rutile tin dioxide in P42/mnm, In_Sn–N_O pair, charge +3, spin 1/2, about C1 symmetry, nucleus: N with 2 O at 1.34 to 1.36 Å and 1 In at 2.29 Å, part of the defect and with the most spin | DD-PBE0 on HSE06 geometries | isotropic hyperfine parameter A_iso of ¹⁴N: 40.1 MHz | nitrogen-14 anisotropic hyperfine parameter (A∥ − a)/2: 37.3 MHz | ¹⁴N quadrupole coupling constant e²qQ/h: 4.91 MHz | Voronoi spin population of the atom: 0.601 electrons
wurtzite AlN in P63mc, Si on Al's site next to a vacancy of N, charge -1, spin 1/2, about Cs symmetry, nucleus: N with 4 Al at 1.88 to 2.00 Å, 2.0 Å from the atom with the most spin, mean of 2 alike | DD-PBE0 on HSE06 geometries | isotropic hyperfine parameter A_iso of ¹⁴N: 18.1 MHz | nitrogen-14 anisotropic hyperfine parameter (A∥ − a)/2: 1.38 MHz | ¹⁴N quadrupole coupling constant e²qQ/h: 0.51 MHz | Voronoi spin population of the atom: 0.035 electrons
BN in F-43m, O on N's site next to S on N's site, charge +1, spin 1/2, about Cs symmetry, nucleus: N with 4 B at 1.55 to 1.57 Å, 3.68 Å from the atom with the most spin, mean of 2 alike | PBEsol on HSE06 geometries (remark: this charge is never the stable one) | isotropic hyperfine parameter A_iso of ¹⁴N: 11.3 MHz | nitrogen-14 anisotropic hyperfine parameter (A∥ − a)/2: 0.32 MHz | ¹⁴N quadrupole coupling constant e²qQ/h: -0.14 MHz | Voronoi spin population of the atom: 0.008 electrons
wurtzite gallium nitride in P63mc, In_Ga–V_Ga pair, charge -1, spin 1, about Cs symmetry, nucleus: N with 2 Ga at 1.85 Å and 1 In at 2.04 Å, 3.3 Å from the atom with the most spin | DD-PBE0 on HSE06 geometries | isotropic hyperfine parameter A_iso of ¹⁴N: 8.42 MHz | nitrogen-14 anisotropic hyperfine parameter (A∥ − a)/2: 3.02 MHz | ¹⁴N quadrupole coupling constant e²qQ/h: -1.23 MHz | Voronoi spin population of the atom: 0.130 electrons
Si2N2O in Cmc21, Cr on Si's site, charge 0, spin 1, about C1 symmetry, nucleus: N with 2 Si at 1.71 Å and 1 Cr at 1.83 Å, 1.83 Å from the atom with the most spin | HSE | isotropic hyperfine parameter A_iso of ¹⁴N: -4.92 MHz | nitrogen-14 anisotropic hyperfine parameter (A∥ − a)/2: -0.95 MHz | ¹⁴N quadrupole coupling constant e²qQ/h: -1.55 MHz | η_EFG: 0.10 | Voronoi spin population of the atom: 0.016 electrons | atomic s spin population ρs (PAW sphere): -0.003 electrons
β-silicon nitride, Al_Si–Mg_Si pair, charge 0, spin 1/2, about C1 symmetry, nucleus: N with 3 Si at 1.72 to 1.73 Å, 2.74 Å from the atom with the most spin | HSE | isotropic hyperfine parameter A_iso of ¹⁴N: 1.40 MHz | nitrogen-14 anisotropic hyperfine parameter (A∥ − a)/2: 2.25 MHz | ¹⁴N quadrupole coupling constant e²qQ/h: -2.16 MHz | η_EFG: 0.10 | Voronoi spin population of the atom: 0.037 electrons | atomic s spin population ρs (PAW sphere): 0.001 electrons
monoclinic hafnium oxide in P21/c, Si_Hf–N_i pair, charge +2, spin 1/2, about C1 symmetry, nucleus: N with 2 O at 1.30 to 1.32 Å and 1 Si at 1.78 Å, part of the defect and with the most spin | r2SCAN on HSE06 geometries (remark: in a test radical the isotropic part was over 25% off the all-electron value) | isotropic hyperfine parameter A_iso of ¹⁴N: 52.3 MHz | nitrogen-14 anisotropic hyperfine parameter (A∥ − a)/2: 37.2 MHz
θ-alumina, N_O–V_O pair, charge 0, spin 1/2, on the O site with 3 Al at a mean 1.83 Å and the O site with 4 Al at a mean 1.93 Å, about Cs symmetry, nucleus: N with 4 Al at 1.83 to 1.92 Å, part of the defect, 4.12 Å from the atom with the most spin | DD-PBE0 on HSE06 geometries (remark: this charge is never the stable one) | isotropic hyperfine parameter A_iso of ¹⁴N: 10.6 MHz | nitrogen-14 anisotropic hyperfine parameter (A∥ − a)/2: 2.00 MHz | ¹⁴N quadrupole coupling constant e²qQ/h: 1.20 MHz | Voronoi spin population of the atom: 0.039 electrons
tetragonal zirconium silicate (ZrSiO4) in I41/amd, Al_Si–N_O pair, charge +3, spin 1/2, about C1 symmetry, nucleus: N with 1 O at 1.16 Å, part of the defect and with the most spin | HSE | isotropic hyperfine parameter A_iso of ¹⁴N: 20.4 MHz | nitrogen-14 anisotropic hyperfine parameter (A∥ − a)/2: 42.1 MHz | ¹⁴N quadrupole coupling constant e²qQ/h: 7.41 MHz | η_EFG: 0.35 | Voronoi spin population of the atom: 0.705 electrons | atomic s spin population ρs (PAW sphere): 0.015 electrons
rutile germanium dioxide in P42/mnm, Al_Ge–N_O pair, charge +1, spin 1/2, about C1 symmetry, nucleus: N with 1 O at 1.42 Å, 1 Al at 1.89 Å and 1 Ge at 1.94 Å, part of the defect and with the most spin | DD-PBE0 on HSE06 geometries (remark: this charge is never the stable one) | isotropic hyperfine parameter A_iso of ¹⁴N: 38.8 MHz | nitrogen-14 anisotropic hyperfine parameter (A∥ − a)/2: 42.5 MHz | ¹⁴N quadrupole coupling constant e²qQ/h: -6.54 MHz | Voronoi spin population of the atom: 0.791 electrons